[DFT-r2SCAN] a-InGaZnO (In:Ga:Zn = 2:1:2), In atom (bonded to 6 O; 2.38 Å from the defect) at interstitial H (charge -1; as a hydroxyl; nearest metals Ga at 2.3 Å, In at 2.4 Å, Zn at 2.7 Å, In at 2.7 Å and Zn at 2.8 Å) (remark: such values missed their lab check, which had only other elements; a learned potential made the glass; it may ionize in a larger cell; metals trap two of the electrons, and in HSE06 such forms are almost never as stable as charge +1): quadrupole coupling C_Q of ¹¹⁵In = 236 MHz, field-gradient asymmetry η = 0.05
[r²SCAN+rVV10] a-SiO2 (4.1 OH/nm²), trimethylgallium adsorbed, 1.45 nm² cell (remark: not checked against measurements; one patch of a glass that a learned potential made; the slab has a lower form): molecular adsorption energy (negative if bound) = -0.80 eV
[r²SCAN+rVV10] a 2-atom Ru cluster on monolayer 1T-SnS2, unreacted with the surface (remark: this method missed its lab check; a much lower form may have been missed; rests on an intact structure that is metastable against reacting with the surface; its magnetic state differs between methods): energy of the heaped or upright form less the flat-lying form = -0.62 eV
[DFT-HSE06] monoclinic GaInO4Zn (P2/m, #10), N_i, with its cations ordered, net spin 1 μB at charge +2 and 2 μB at charge +1, in a metastable form at charge +2 (remark: one charge is never the lowest (negative U); such barriers missed their lab check, and real ones can be far lower): classical capture barrier from the configuration-coordinate curves (electron capture at charge +2) = 0.04 eV
[LAK on r²SCAN geometries] amorphous In-Ga mixed oxide with a molar In-to-Ga ratio of 3:1, In atom (bonded to 5 O; 3.50 Å from the defect) at an O vacancy holding one H (charge +1; as H on metal; the missing O was bonded to 1 In and 2 Ga; nearest metals Ga at 2.1 Å, In at 2.3 Å, Ga at 2.7 Å, Ga at 3.3 Å and In at 3.5 Å) (remark: such values missed their lab check, which had only other elements; a learned potential made the glass): quadrupole coupling C_Q of ¹¹⁵In = -193 MHz
[RPBE] vacant Ca site on the Ca–Si-terminated (10-11) surface of the R-3m phase of CaSi2, ideal cut, lowest-energy termination (remark: not checked against measurements; uses lower magnetic states in which it wasn't relaxed; this ideal face wouldn't be stable in equilibrium): effective formation energy (against the bulk, stoichiometric crystal at 300 °C) = 0.31 eV
[DFT-HSE06] interstitial hydrogen close to the interface of SiO2 with the (001) face of silicon (model 2), 7.3 Å into the Si from interface 1, bonded to 2 Si at charge +1, bonded to 1 Si at charge -1 (remark: one site in one model; a metastable level; its depth differs with its charge; this method missed its lab check; includes rebonding): vertical level above valence band of Si (charge -1 to 0) = 0.34 eV, relaxation energy after the vertical transition (charge -1 to 0) = 0.30 eV, mass-weighted displacement ΔQ between the charge states (0/-1) = 5.1 amu^½ Å
[PBE0-D3(BJ)//ωB97X-D3(BJ)] dipolar dissociation (DD) channel e⁻ + (CF3)2CHOH → F⁻ + [CF3CH(CF2)OH]⁺ + e⁻ (gas phase), parent molecule: hexafluoroisopropanol (remark: not checked against measurements): thermochemical threshold energy at 0 K = 10.28 eV
[r²SCAN-D4//ωB97X-D3(BJ)] the gas-phase dissociative ionization e⁻ + ZrCp(NH2) → Zr(NH2)⁺ + Cp + 2 e⁻ (remark: not checked against measurements): thermochemical threshold energy at 0 K = 10.44 eV
[LAK] HfRuSi (Ima2), r2SCAN structure, axes c < a < b: mean Fermi velocity = 3.87 ×10⁵ m/s
[r²SCAN-D4/SMD//B3LYP-D4] solution-phase reaction CH3C(O)OOH + Si(GeH3)3(OSiH3) → CH3COOH + Si(GeH3)2(OGeH3)(OSiH3) (solvent: water), undissociated molecules at 1 mol/L in pure water, no explicit solvent (remark: checked against only a few measurements): Gibbs energy of reaction at 25 °C = -429.7 kJ/mol
[rev-vdW-DF2] NH3 adsorbed on Ru(0001) precovered with 0.6 cymene per nm², 1.59 nm² cell, cymene: p-cymene (remark: this method missed its lab check on clean surfaces; the clean surface's cell may differ in width): change in adsorption energy from the clean surface (positive if weaker) = 0.16 eV
[PBE0-D3(BJ)//ωB97X-D3(BJ)] the gas-phase dissociative ionization e⁻ + InMe(NiPr2) → In(NiPr2)⁺ + CH3 + 2 e⁻ (remark: not checked against measurements): thermochemical threshold energy at 0 K = 7.25 eV
[r²SCAN+rVV10] H-terminated Si(111) with one H per top-layer Si atom, etch step (*Si)2SiF2 + HF(g) → (*Si)SiF3 + *SiH (HF breaking the Si-Si back bond; once the site has reacted with 1 HF), 1.15 nm² cell (remark: not checked against measurements): adsorption energy before reaction (negative if bound) = -0.28 eV, reaction energy (from the separated reactants to the product) = -1.24 eV
[r²SCAN-D4//ωB97X-D3(BJ)] dipolar dissociation (DD) channel e⁻ + ScCl3(PH3) → Cl⁻ + [ScCl2(PH3)]⁺ + e⁻ (gas phase) (remark: not checked against measurements): thermochemical threshold energy at 0 K = 7.93 eV
[DFT-r2SCAN] amorphous In-Zn oxide (In:Zn = 1:3), Zn atom (bonded to 3 O; to 4 O without the defect; 2.98 Å from the defect) at interstitial H (charge -1; as a hydroxyl; nearest metals In at 2.3 Å, Zn at 2.4 Å, Zn at 2.6 Å, In at 2.7 Å and Zn at 2.7 Å) (remark: not checked against measurements; a learned potential made the glass; it may ionize in a larger cell; metals trap two of the electrons, and in HSE06 such forms are almost never as stable as charge +1; without the cell's charged background, about 0.2 eV higher per unit of positive charge; with the core hole its sign may differ): initial-state Zn 1s binding-energy shift (relative to its element's mean in the defect-free film) = 0.78 eV, initial-state Zn 1s binding-energy shift (relative to the same atom without the defect) = 0.50 eV